Relaxed structures from a DFT study of Ge on Y's site next to Si on Y's site in Y2O3 (Ia-3)

They can include metastable forms, forms that only their symmetry keeps from distorting, and reference structures, such as a clean host or a free molecule. Many lattices were held, and may come from another functional. Learned potentials proposed many of the starting structures, and made any amorphous part.

A supercell with the defect (1 Ge, 48 O, 1 Si and 30 Y atoms, charge -2), relaxed in r2SCAN:
80
Lattice="0 10.6089 0 0 0 -10.6089 -10.6089 0 0" pbc="T T T"
Y -2.599 2.316 -10.593
Y -5.382 5.282 -10.511
O -6.844 1.534 -9.752
O -3.792 3.927 -9.567
O -9.087 6.73 -9.568
O -1.473 9.276 -9.602
O -6.331 9.196 -9.269
O -1.058 1.483 -9.206
O -4.305 6.791 -9.241
O -3.968 1.036 -9.135
O -1.419 6.421 -9.095
O -9.193 9.603 -9.103
O -9.867 4.058 -9.035
O -6.519 4.421 -8.873
Y -5.307 2.714 -8.299
Y -10.6 7.979 -8.308
Y -7.615 0.03 -7.968
Y -2.304 0.008 -7.971
Y -8.344 5.267 -7.996
Y -2.986 5.315 -7.946
Y -0.018 2.684 -7.601
Y -5.338 7.942 -7.628
O -9.222 1.048 -6.823
O -6.697 6.384 -6.769
O -3.932 9.532 -6.837
O -6.337 1.488 -6.736
O -4.26 3.801 -6.663
O -1.413 4.285 -6.738
O -9.606 6.77 -6.708
O -1.073 9.139 -6.715
O -1.566 1.391 -6.352
O -6.803 9.258 -6.397
O -9.09 3.927 -6.3
O -3.834 6.67 -6.342
Y -5.268 10.577 -5.368
Y -8 2.296 -5.296
Y -2.661 3.007 -5.273
Y -10.601 5.303 -5.272
Y -5.353 5.285 -5.305
Y -7.997 7.617 -5.328
Y -2.618 8.291 -5.327
Y -10.588 0.047 -5.25
O -9.32 9.097 -4.528
O -1.493 6.694 -4.263
O -3.837 1.369 -4.244
O -6.811 3.868 -4.165
O -9.687 1.736 -4.059
O -4.246 9.098 -3.955
O -6.613 0.957 -3.866
O -1.114 3.838 -3.894
O -6.35 6.762 -3.927
O -3.995 4.241 -3.756
O -9.195 6.373 -3.843
O -1.402 9.584 -3.817
Y -5.328 2.57 -2.968
Y -10.557 8.025 -3.001
Y -2.951 10.608 -2.662
Y -7.702 5.279 -2.627
Y -2.308 5.312 -2.626
Ge -7.72 0.225 -2.439
Y -5.272 7.873 -2.355
Y -10.557 2.721 -2.296
O -9.475 4.525 -1.737
O -6.595 9.477 -1.568
O -1.301 1.043 -1.494
O -3.972 6.296 -1.457
O -4.167 1.523 -1.386
O -1.135 6.823 -1.397
O -9.695 8.951 -1.193
O -6.706 3.487 -1.133
O -3.79 9.233 -1.083
O -1.531 3.932 -1.024
O -6.806 6.62 -1.049
O -9.095 1.892 -0.557
Si -7.458 2.049 -0.631
Y -5.261 0.002 -0.082
Y -10.539 0.034 -0.009
Y -10.58 5.316 -0.015
Y -2.642 7.618 -0.003
Y -7.981 8.292 -0.032

A supercell with the defect (1 Ge, 48 O, 1 Si and 30 Y atoms, charge -2), relaxed in HSE06:
80
Lattice="0 10.6089 0 0 0 -10.6089 -10.6089 0 0" pbc="T T T"
Y -2.603 2.314 -10.595
Y -5.38 5.294 -10.5
O -6.837 1.532 -9.765
O -3.796 3.931 -9.566
O -9.093 6.729 -9.568
O -1.47 9.273 -9.591
O -6.34 9.199 -9.265
O -1.063 1.484 -9.207
O -4.301 6.794 -9.237
O -3.966 1.042 -9.139
O -1.422 6.42 -9.094
O -9.197 9.596 -9.1
O -9.871 4.064 -9.025
O -6.515 4.436 -8.868
Y -5.311 2.722 -8.304
Y -10.604 7.976 -8.306
Y -7.617 0.024 -7.963
Y -2.302 0.011 -7.968
Y -8.349 5.269 -7.995
Y -2.991 5.316 -7.944
Y -0.022 2.686 -7.599
Y -5.339 7.944 -7.621
O -9.224 1.05 -6.82
O -6.695 6.389 -6.759
O -3.933 9.535 -6.833
O -6.344 1.486 -6.748
O -4.261 3.803 -6.662
O -1.419 4.281 -6.734
O -9.599 6.765 -6.709
O -1.078 9.139 -6.714
O -1.565 1.391 -6.352
O -6.8 9.259 -6.394
O -9.096 3.927 -6.304
O -3.836 6.673 -6.345
Y -5.268 10.581 -5.372
Y -8.008 2.3 -5.298
Y -2.661 3.01 -5.274
Y -10.605 5.305 -5.274
Y -5.353 5.288 -5.301
Y -7.999 7.612 -5.327
Y -2.62 8.295 -5.324
Y -10.587 0.044 -5.247
O -9.335 9.081 -4.535
O -1.492 6.696 -4.262
O -3.834 1.368 -4.245
O -6.811 3.872 -4.167
O -9.686 1.736 -4.058
O -4.248 9.1 -3.955
O -6.605 0.972 -3.878
O -1.115 3.845 -3.897
O -6.351 6.761 -3.922
O -3.991 4.242 -3.759
O -9.197 6.371 -3.846
O -1.404 9.582 -3.815
Y -5.324 2.569 -2.975
Y -10.559 8.026 -3.004
Y -2.955 10.606 -2.662
Y -7.709 5.28 -2.629
Y -2.305 5.313 -2.624
Ge -7.702 0.219 -2.45
Y -5.272 7.872 -2.351
Y -10.56 2.723 -2.299
O -9.479 4.521 -1.737
O -6.585 9.475 -1.56
O -1.306 1.044 -1.489
O -3.969 6.304 -1.454
O -4.169 1.518 -1.388
O -1.135 6.817 -1.393
O -9.695 8.959 -1.195
O -6.697 3.475 -1.14
O -3.784 9.234 -1.08
O -1.533 3.93 -1.027
O -6.808 6.618 -1.049
O -9.084 1.873 -0.576
Si -7.45 2.042 -0.641
Y -5.257 10.608 -0.081
Y -10.547 0.029 -0.005
Y -10.582 5.309 -0.012
Y -2.638 7.615 -0.003
Y -7.991 8.295 -0.031

A supercell with the defect (1 Ge, 48 O, 1 Si and 30 Y atoms, charge -2), relaxed in PBEsol:
80
Lattice="0 10.6089 0 0 0 -10.6089 -10.6089 0 0" pbc="T T T"
Y -2.604 2.309 -10.594
Y -5.38 5.289 -10.502
O -6.84 1.526 -9.747
O -3.798 3.928 -9.566
O -9.102 6.729 -9.568
O -1.467 9.274 -9.594
O -6.339 9.195 -9.261
O -1.063 1.482 -9.204
O -4.304 6.786 -9.236
O -3.964 1.04 -9.141
O -1.424 6.426 -9.098
O -9.197 9.595 -9.104
O -9.879 4.067 -9.025
O -6.519 4.428 -8.869
Y -5.309 2.719 -8.305
Y -10.605 7.978 -8.309
Y -7.612 0.023 -7.962
Y -2.3 0.012 -7.968
Y -8.355 5.27 -7.995
Y -2.996 5.317 -7.945
Y -0.024 2.687 -7.592
Y -5.338 7.944 -7.619
O -9.222 1.052 -6.813
O -6.697 6.391 -6.762
O -3.928 9.531 -6.83
O -6.341 1.483 -6.746
O -4.261 3.81 -6.665
O -1.419 4.286 -6.734
O -9.598 6.768 -6.707
O -1.076 9.144 -6.713
O -1.561 1.395 -6.352
O -6.795 9.258 -6.395
O -9.105 3.927 -6.302
O -3.838 6.674 -6.345
Y -5.264 10.584 -5.373
Y -8.001 2.299 -5.299
Y -2.663 3.016 -5.276
Y -10.605 5.308 -5.274
Y -5.354 5.29 -5.302
Y -7.997 7.611 -5.326
Y -2.621 8.299 -5.324
Y -10.587 0.047 -5.249
O -9.323 9.095 -4.523
O -1.486 6.699 -4.258
O -3.834 1.371 -4.244
O -6.806 3.877 -4.168
O -9.666 1.715 -4.04
O -4.245 9.107 -3.953
O -6.606 0.982 -3.893
O -1.114 3.844 -3.898
O -6.355 6.762 -3.924
O -3.989 4.242 -3.766
O -9.197 6.375 -3.845
O -1.401 9.582 -3.82
Y -5.324 2.569 -2.978
Y -10.559 8.027 -3.007
Y -2.957 10.606 -2.662
Y -7.702 5.278 -2.627
Y -2.304 5.314 -2.625
Ge -7.734 0.202 -2.468
Y -10.564 2.724 -2.296
Y -5.272 7.87 -2.348
O -9.478 4.52 -1.732
O -1.305 1.046 -1.486
O -3.967 6.302 -1.451
O -6.59 9.455 -1.545
O -4.166 1.512 -1.389
O -1.137 6.821 -1.394
O -9.677 8.977 -1.209
O -6.696 3.49 -1.149
O -3.789 9.232 -1.086
O -1.531 3.931 -1.029
O -6.805 6.614 -1.049
Si -7.444 2.032 -0.65
O -9.098 1.858 -0.592
Y -5.263 10.607 -0.084
Y -10.548 0.03 -0.002
Y -10.586 5.315 -0.014
Y -2.644 7.614 -0.003
Y -7.984 8.296 -0.027

A supercell with the defect (1 Ge, 48 O, 1 Si and 30 Y atoms, charge -2), relaxed in RPBE:
80
Lattice="0 10.6089 0 0 0 -10.6089 -10.6089 0 0" pbc="T T T"
Y -2.603 2.314 -10.593
Y -5.384 5.279 -10.513
O -6.858 1.533 -9.731
O -3.786 3.928 -9.573
O -9.085 6.724 -9.574
O -1.477 9.28 -9.604
O -6.331 9.186 -9.274
O -1.058 1.493 -9.206
O -4.31 6.796 -9.246
O -3.973 1.027 -9.132
O -9.847 4.037 -9.051
O -1.417 6.418 -9.088
O -9.198 9.603 -9.095
O -6.519 4.423 -8.87
Y -5.307 2.713 -8.301
Y -10.6 7.979 -8.307
Y -7.614 0.032 -7.969
Y -2.305 0.01 -7.969
Y -8.342 5.266 -7.999
Y -2.988 5.315 -7.948
Y -0.016 2.686 -7.603
Y -5.339 7.942 -7.631
O -9.225 1.046 -6.828
O -6.696 6.385 -6.773
O -3.931 9.533 -6.845
O -6.332 1.496 -6.736
O -4.265 3.794 -6.659
O -1.41 4.29 -6.748
O -9.605 6.782 -6.701
O -1.061 9.134 -6.708
O -6.807 9.263 -6.396
O -1.571 1.388 -6.343
O -9.086 3.933 -6.297
O -3.827 6.667 -6.339
Y -5.266 10.579 -5.372
Y -7.995 2.299 -5.3
Y -2.663 3.007 -5.273
Y -10.601 5.307 -5.272
Y -5.354 5.286 -5.305
Y -7.993 7.624 -5.325
Y -2.617 8.29 -5.327
Y -10.58 0.048 -5.245
O -9.277 9.132 -4.489
O -1.496 6.692 -4.266
O -3.832 1.367 -4.248
O -6.819 3.876 -4.172
O -9.668 1.722 -4.041
O -4.247 9.091 -3.96
O -6.621 0.959 -3.882
O -1.11 3.83 -3.899
O -6.348 6.774 -3.932
O -9.198 6.382 -3.837
O -1.393 9.586 -3.811
O -4.001 4.247 -3.746
Y -5.337 2.567 -2.967
Y -10.552 8.031 -2.996
Y -2.951 -0.001 -2.664
Y -7.703 5.28 -2.627
Y -2.309 5.313 -2.625
Ge -7.779 0.209 -2.461
Y -5.27 7.872 -2.357
Y -10.558 2.719 -2.297
O -9.477 4.525 -1.741
O -6.604 9.461 -1.575
O -1.299 1.036 -1.502
O -3.972 6.291 -1.464
O -4.171 1.531 -1.386
O -1.129 6.835 -1.394
O -9.678 8.975 -1.207
O -6.697 3.497 -1.133
O -3.784 9.238 -1.08
O -1.538 3.935 -1.019
O -6.814 6.612 -1.044
O -9.107 1.884 -0.559
Si -7.453 2.037 -0.64
Y -5.272 0.003 -0.092
Y -10.54 0.037 -0.005
Y -10.577 5.309 -0.013
Y -2.643 7.62 -0.003
Y -7.977 8.291 -0.032
